Simulation summary

formula, symmetry, case, method, remark, result
Co-Pd compound Co3Pd, P-6m2, -, DFT (r2SCAN), doubtful: it includes the strain energy of another functional's geometry, formation energy from the elements 0.07 eV atom⁻¹
KSrSiO3F, P-6m2, with the lattice vectors of KSrCO3F, DFT (PBEsol), -, calculated minimum direct band gap 2.854 eV
ordered HgSe0.5S0.5, P-4m2, -, HSEsol, -, calculated energy gap 0.00 eV
Al3VC2P2, P-3m1, -, DFT (PBEsol), -, lowest zone-center optical phonon frequency (negative if imaginary) 50.84 cm-1
Cs2InBiBr6 (cesium indium bismuth bromide), Fm-3m, -, PET-OMat-S (machine-learned potential), -, V/N 43.2 Å³ per atom
NiSe2, R-3m, on the lattice of NiS2, HSE06+D3(BJ), doubtful: it relaxed to a cell whose proportions differ from the given one's by over 8%, calculated energy gap 0.00 eV
Ba2CaNAs, P4/mmm, -, DFT-LDA, -, formation energy from the elements -1.14 eV atom⁻¹
InSbSSe2, P3m1, -1% axial strain in the [11-20] direction, rev-vdW-DF2, -, "direction-averaged hole mass mh (harmonic mean) 0.433 m_0; median energy of optical excitations 2.871 eV; elastic strain energy 0.479 meV atom⁻¹; uniaxial stress (+ tensile, − compressive) -0.574 GPa"
HfTaNb4B8, C2/m, -, DFT (r2SCAN), -, a-axis lattice constant 4.581 angstrom; lattice constant b 14.11 angstrom; length of lattice vector c 4.582 angstrom; density 9.180 g/cc; average nearest-neighbor distance ⟨dNN⟩ 2.080 angstrom; lattice parameter β (conventional cell) 93.20 deg
In2AlAs2Sb, P-3m1, -, DFT (PBEsol), -, V/N 22.7 Å³ per atom
YBa2Ag3O6 (yttrium barium silver oxide), P4/mmm, under 4 GPa, DFT (r2SCAN), -, relative volume variation -3.994 %
Ba-Ni-Cu compound Ba6NiCu, P-31c, -, DFT (PBEsol), without LO-TO splitting, highest Γ-point phonon frequency 111 cm-1